Simulation summary

We ran r2SCAN+U on MnB₂O₄ (C2/c) (at 300 K) and found that its wavenumber below which vibrational modes carry 50% of the heat current is 110 cm-1 and its wavenumber below which vibrational modes carry 90% of the heat current is 515 cm-1.

When Ba₂Ta₂TeO₁₀ (Pbca) (at 600 K) is calculated with DFT (r2SCAN), the wavenumber below which vibrational modes carry 50% of the heat current is 43 cm-1 and the wavenumber below which vibrational modes carry 90% of the heat current is 228 cm-1.

We ran DFT (r2SCAN) on Ba3MgGeN4 (Pnna) (at 600 K) and found that its wavenumber below which vibrational modes carry 50% of the heat current is 43 cm-1 and its wavenumber below which vibrational modes carry 90% of the heat current is 364 cm-1.

When CrSbS (P2₁3) (at 300 K) is calculated with DFT (r2SCAN), the wavenumber below which vibrational modes carry 50% of the heat current is 60 cm-1 and the wavenumber below which vibrational modes carry 90% of the heat current is 100 cm-1.

We ran DFT (r2SCAN) on GdInO3 (Pnma) (at 300 K) and found that its wavenumber below which vibrational modes carry 50% of the heat current is 60 cm-1 and its wavenumber below which vibrational modes carry 90% of the heat current is 409 cm-1.

When MgCrSe₂ (P4/mmm) (at 300 K) is calculated with DFT (r2SCAN), the wavenumber below which vibrational modes carry 50% of the heat current is 67 cm-1 and the wavenumber below which vibrational modes carry 90% of the heat current is 131 cm-1.

When CrOF₃ (P4₁) (at 300 K) is calculated with r2SCAN+U, the wavenumber below which vibrational modes carry 50% of the heat current is 57 cm-1 and the wavenumber below which vibrational modes carry 90% of the heat current is 325 cm-1.

We ran DFT (r2SCAN) on Li₂CaGeO₄ (I-42m) (at 300 K) and found that its wavenumber below which vibrational modes carry 50% of the heat current is 103 cm-1 and its wavenumber below which vibrational modes carry 90% of the heat current is 283 cm-1.

When CuBSeS (I2₁2₁2₁) (at 600 K) is calculated with DFT (r2SCAN), the wavenumber below which vibrational modes carry 50% of the heat current is 49 cm-1 and the wavenumber below which vibrational modes carry 90% of the heat current is 93 cm-1.

When L12 MnPt₃ (Pm-3m) (at 300 K) is calculated with DFT (r2SCAN), the wavenumber below which vibrational modes carry 50% of the heat current is 65 cm-1 and the wavenumber below which vibrational modes carry 90% of the heat current is 140 cm-1.

We ran r2SCAN+U on Sr2NiMoO6 (I4/m) (at 300 K) and found that its wavenumber below which vibrational modes carry 50% of the heat current is 101 cm-1 and its wavenumber below which vibrational modes carry 90% of the heat current is 289 cm-1.

When SiS2-type BeBr₂ (at 300 K) is calculated with r2SCAN+rVV10, the wavenumber below which vibrational modes carry 50% of the heat current is 81 cm-1 and the wavenumber below which vibrational modes carry 90% of the heat current is 188 cm-1.